DFT results

Compound  Space group  System  Functional  Remark  Result
bare Ru(0001)  -  reaction [C2H3O2]* + Ru(EtCp)(dmpd) → dmpd* + [C2H3O2]Ru(EtCp)* (Ru(EtCp)(dmpd) = (2,4-dimethylpentadienyl)(ethylcyclopentadienyl)ruthenium) at a full inhibitor layer of acetic acid (bound by AcOH → C2H3O2* + ½ H2; 7.6 per nm²), 1.57 nm² cell  r²SCAN+rVV10  not checked against measurements; a surface atom is drawn up, over an unknown barrier; from a constrained structure, not a true saddle  transition-state energy (relative to the separated reactants) 7.93 eV; activation barrier (from the adsorbed state) 8.45 eV
silicon carbide  F-43m  Li interstitial at an extrinsic (111) SF, defect charge of +1  HSE06 on r²SCAN geometries  not checked against measurements  segregation energy (on the lowest site in or beside the fault, negative if bound, from the side of the polar fault on which the guest's energy is lower) 0.124 eV
Al(N(CH$_{3}$)$_{2}$)2Cl(ads) on RuAl(100) (Al termination)  -  -  detailed balance with unit sticking on optB88-vdW//rev-vdW-DF2  the same calculation in rev-vdW-DF2 missed its lab check on binding energies  log10 of the desorption rate constant in s⁻¹ (200 °C) -13.7; log10 of the desorption rate constant in s⁻¹ (300 °C) -7.8; log10 of the desorption rate constant in s⁻¹ (400 °C) -3.7
Mo(110) (clean surface)  -  Si atom (in C3H9Si; bonded to 3 C, and to 3 Mo of the surface) of the adsorbed product of the step SiMe3(NMe2) → SiMe3* + NMe2*, at a coverage of 0.89/nm²  r²SCAN ΔSCF on r²SCAN+rVV10 geometries  not checked against measurements; the product may have lower forms  core-level Si 2p3/2 binding-energy shift (relative to Si bonded to N and 3 C in gaseous SiMe3(NMe2), after adding the adsorbate-free surface's work function) -1.37 eV; initial-state part of the Si 2p3/2 shift (relative to Si bonded to N and 3 C in gaseous SiMe3(NMe2), after adding the adsorbate-free surface's work function) 1.39 eV; final-state (screening) part of the Si 2p3/2 shift (relative to Si bonded to N and 3 C in gaseous SiMe3(NMe2), after adding the adsorbate-free surface's work function) -2.76 eV
single Al adatom on the mixed Al/Li-terminated (110) surface of L1_2-Al$_{3}$Li  -  lowest-energy surface reconstruction found within the (1×1) cell  RPBE  not checked against measurements; its lowest form is Al on Li's site plus Li adatom; this form of the face wouldn't be stable in equilibrium  effective formation energy (against the bulk, stoichiometric crystal at 300 °C) 0.41 eV
amorphous InGaZnO4 (cooled at 270 K/ps)  -  O atom (bonded to 2 In and 1 Zn; to 3 In and 1 Zn without the defect; 2.75 Å from the defect) at an O vacancy holding one H (charge +1; as H on metal; the missing O was bonded to 2 In, 1 Ga and 1 Zn; nearest metals Ga at 1.8 Å, Zn at 2.2 Å, In at 2.6 Å, In at 2.8 Å and Ga at 3.3 Å)  LAK on r²SCAN geometries  such values missed their lab check; a learned potential made the glass  quadrupole coupling C_Q of ¹⁷O -3.40 MHz
a-SiO$_{2}$-coated a-InGaZnO$_{4}$  -  mean line of the regular O atoms inside the amorphous InGaZnO4 in a stack  PBEsol on HSE06 geometries  one small model of the interface  standard deviation over atoms of the initial-state O 1s shift 0.29 eV
copper(I) oxide  Pn-3m  Sb replacing Cu (Sb$_{\mathrm{Cu}}$)  r²SCAN with HSE06 band edges  such peaks were too low in GaN  emission peak if radiative (hole capture at charge 0) 0.98 eV
α-cristobalite SiO$_{2}$ (101) with silanol number α$_{OH}$ = 4.9 nm⁻² (single silanols)  -  N atom (in H3N2Ru; bonded to H, N and Ru; accepting an H bond from O) of the adsorbed product of the step O-Ru(C5H5)* + N2H4 → O-Ru(NHNH2)* + CpH (earlier: RuCp2 binds at O-H and loses Cp as CpH), at a coverage of 0.61/nm²  r²SCAN+rVV10  the product may have lower forms  bond length N-H 1.02 Å; bond length N-N 1.42 Å; bond length N-Ru 2.03 Å; hydrogen-bond length from H to its acceptor (accepted from O) 1.68 Å; height above the adsorbate-free surface's top heavy atom 1.6 Å
splitting of a free AsI$_{2}$ molecule into neutral AsI and I fragments  -  -  PBE0-D3(BJ)//ωB97X-D3(BJ)  not checked against measurements  bond dissociation energy at 0 K 2.07 eV
B4 zinc oxide  -  Sb replacing Zn (Sb$_{\mathrm{Zn}}$), charge +2, spin 1/2, about C3v symmetry, nucleus: Sb with 4 O at 1.99 Å, part of the defect and with the most spin  PBEsol on HSE06 geometries  this charge is never the stable one; the isotropic part lacks core polarization; in a test radical the isotropic part was over 25% off the all-electron value  isotropic ¹²¹Sb hyperfine coupling a 8197 MHz; axial ¹²¹Sb hyperfine coupling b (A∥ = a + 2b) 2.84 MHz
wurtzite gallium nitride  -  Ga-on-N antisite (Ga$_{\mathrm{N}}$), charge 0, spin 1, about C3v symmetry, nucleus: N with 4 Ga at 1.91 to 1.96 Å, 3.28 Å from the atom with the most spin, mean of 3 alike  r²SCAN on HSE06 geometries  in a test radical the isotropic part was over 25% off the all-electron value  isotropic ¹⁴N hyperfine coupling a 1.22 MHz; axial ¹⁴N hyperfine coupling b (A∥ = a + 2b) 0.40 MHz
SiH$_{2}$Cl$_{2}$ on CsCl-structured RuSi(110), mixed Ru/Si termination  -  -  rev-vdW-DF2  some starts fell apart, so it may be short-lived  shortest bond from adsorbate Si to surface Ru 2.41 Å; shortest bond from adsorbate H to surface Ru 1.68 Å; Cl-Si bond length within the adsorbate 2.08 Å; longest Si-H bond length within the adsorbate 1.83 Å
Mo(NMe2)4 adsorbed on TiN(111), with a full layer of O in the places of the next N, and H on one O in three  -  associative (non-dissociative) adsorption at 1.08 nm⁻²  vdW-DF2  not checked against measurements; an idealized termination; at best metastable, as a reacted form is lower in r2SCAN+rVV10  adsorption energy (negative if bound) -1.01 eV
vacancy-compensated Y-doped ZrO$_{2}$ in the antipolar Pbca structure, 6.25% Y on cation sites, 1.56% V_O on O sites  -  Zr$_{30}$Y$_{2}$O$_{63}$ SQS supercell, one configuration, matched to the polar phase's (111) plane at +3% biaxial strain, own lowest-energy orientation  r²SCAN+rVV10  not checked against measurements  shortest edge of the pseudocubic cell 5.127 Å; middle edge of the pseudocubic cell 5.170 Å; longest edge of the pseudocubic cell 5.322 Å
Cl-terminated m-HfO$_{2}$(-111) (9.2 Cl nm⁻²)  -  reaction Hf* + Cl* + HBr(g) → HfBr* + HCl(g) at a top Hf atom (originally bonded to 4 O and 3 Cl), 1.31 nm² surface cell  r²SCAN+rVV10  not checked against measurements; includes the strain of a crowded layer; may include a rearrangement of the surface  reaction energy of the ligand's uptake -0.03 eV
zinc-blende SiGe  F-43m  vacancy–B defect pair (V$_{\mathrm{Si}}$–B$_{\mathrm{Si}}$), an ordered alloy, charge 0, spin 1/2, about Cs symmetry, nucleus: Si with 4 Ge at 2.41 Å, 6.1 Å from the atom with the most spin  DD-PBE0 on HSE06 geometries  -  net spin on the atom (in its Voronoi cell) 0.014 electrons
the reaction Rh(CH2CHCH2)(CO)2* → Rh(CO)2* + CH2CHCH2* on Al/Rh-terminated RhAl(110)  -  -  r²SCAN+rVV10//rev-vdW-DF2  this method puts whole depositions too far uphill  reaction energy (each species adsorbed separately) -0.29 eV
alpha-aluminum oxide  -  Rh in an interstitial position (Rh$_{\mathrm{i}}$), M$_{tot}$ = 0 μ_B at q = -1, M$_{tot}$ = 1 μ_B at q = -2  HISS  the same atoms are lower as another defect; such values missed their lab check  vertical photoionization energy (electron release from charge -2) 2.81 eV; vertical emission energy if radiative (hole capture at charge -2) 6.64 eV
gaseous TaH5⁺  -  doublet, rearranged, cation of: tantalum pentahydride  ωB97X-D3(BJ)  -  shortest Ta-H distance 1.726 Å
gas-phase ion-pair formation e⁻ + Fe(C2Me2)(CO)3 → Fe(CO)3⁻ + MeC≡CMe⁺ + e⁻  -  C2Me2: 2-butyne  PBE0-D3(BJ)//ωB97X-D3(BJ)  not checked against measurements; the double hybrid and the other functionals disagree; a ground state's spin is unsure  thermochemical threshold energy at 0 K 9.25 eV
Si(100)-(2×1), with one H on each dimer atom  -  reaction Si-H* + TiBr4 → Si-Br* + TiHBr3, 1.18 nm² cell, gas at 10 Pa  transition-state theory on rev-vdW-DF2//r²SCAN+rVV10  this method missed its lab check on sticking probabilities  log10 of the net rate per site in s⁻¹, ignoring competing reactions (150 °C) -9.1; log10 of the net rate per site in s⁻¹, ignoring competing reactions (250 °C) -7.5; log10 of the net rate per site in s⁻¹, ignoring competing reactions (350 °C) -6.4; log10 of the net rate per site in s⁻¹, ignoring competing reactions (450 °C) -5.6
gaseous nBuSH  -  name: 1-butanethiol  ωB97X-D3(BJ)  -  Hirshfeld charge on the CH3 group 0.00 e; least positive Hirshfeld charge on one CH2 group 0.00 e; most positive Hirshfeld charge on one CH2 group 0.02 e; Hirshfeld charge on the SH group -0.03 e
SiH$_{3}$(NiPr$_{2}$) on unpassivated MgO(100)  -  associative (non-dissociative) adsorption at 0.71 nm⁻²  r²SCAN+rVV10  -  shortest bond from adsorbate H to surface Mg 1.96 Å; shortest bond from adsorbate Si to surface O 1.73 Å; largest change in Si-H bond length on adsorption 0.090 Å; largest change in Si-N bond length on adsorption 0.049 Å; largest change in C-N bond length on adsorption 0.018 Å
a-In–Ga–Zn–O with cation ratio In:Ga:Zn = 1:2:1  -  In atom (bonded to 6 O; 3.58 Å from the defect) at an O vacancy holding two H (charge 0; as two H on metals; the missing O was bonded to 1 Ga and 3 Zn; nearest metals Zn at 1.7 Å, Zn at 1.9 Å, Zn at 1.9 Å, Ga at 2.4 Å and In at 3.5 Å)  HSE06 on r²SCAN geometries  such values missed their lab check, which had only other elements; a learned potential made the glass; includes a lasting rearrangement of the glass; the sign means little, as η is near 1  quadrupole coupling C_Q of ¹¹⁵In 217 MHz
the gas-phase dissociative ionization e⁻ + RuO2H → RuO2⁺ + H + 2 e⁻  -  -  B2GP-PLYP-D3(BJ)//ωB97X-D3(BJ)  not checked against measurements  thermochemical threshold energy at 0 K 12.73 eV
H loss from AlH(N(CH$_{3}$)$_{3}$)* to form Al(N(CH$_{3}$)$_{3}$)* + H* on CoAl(110) (Al/Co-terminated)  -  -  rev-vdW-DF2  this method puts whole depositions too far uphill  reaction energy (each species adsorbed separately) -0.25 eV
HfO$_{2}$ + 12.5 at.% Lu + 12.5 at.% Nb (cation basis), orthorhombic Pbca, antipolar  -  σ = 0, single SQS configuration, Hf$_{24}$Lu$_{4}$Nb$_{4}$O$_{64}$  DFT (PBEsol)  not checked against measurements  energy relative to the polar Pca21 phase -14.2 meV per formula unit
platinum dialuminide  Fm-3m  Pt vacancy (V$_{\mathrm{Pt}}$)  r²SCAN + dilute-defect thermodynamics  not checked against measurements  effective formation energy at low temperature (stoichiometric crystal) 1.86 eV
free-standing (001) slab of tetragonal (P42/nmc) ZrO$_{2}$ with 6 cation layers  -  indices for (a, b, c) = (3.6, 3.6, 5.2) Å, substitutional NH on O sites, 2 per 26 Å² on each side  r²SCAN+rVV10  not checked against measurements; sensitive to the arrangement of H; the k-mesh can miss a band edge  ionisation energy (mean of both faces) 5.23 eV; electron affinity (mean of both faces) 2.14 eV; calculated band gap (counting any surface states) 3.1 eV
gaseous SnEtCl2⁺  -  singlet, cation of: dichloro(ethyl)tin  ωB97X-D3(BJ)  -  Hirshfeld charge on the Sn atom 0.83 e; Hirshfeld charge on the ethyl ligand 0.22 e; Hirshfeld charge on each Cl atom -0.03 e
anatase TiO$_{2}$ supercell of 12 formula units with 1 Ti replaced by Ba and 1 O vacancy  -  lowest-energy configuration found, relaxed to zero stress, space group P1, parent anatase axes with a ≤ b, single domain at 0 K and constant strain  r²SCAN+rVV10 with PBEsol's Born charges and ε∞  this method missed its lab check; the anatase cell is partly reconstructed  mean static permittivity 38.0; static permittivity along a 41.6; static permittivity along b 44.9; static permittivity along c 27.6